First-principles data

Formula & Method & Remark & Energy change for site exchange with a surface atom [eV] \\
\hline
lone Mo adatom on a double pseudomorphic Pd layer supported on Mo(110) & r²SCAN+rVV10 & a lower site may have been missed; the adatom is metastable, as it's lower once it enters or rearranges the surface; the adatom is partly embedded, or the surface buckles under it; the added element's arrangement is assumed & -0.694 \\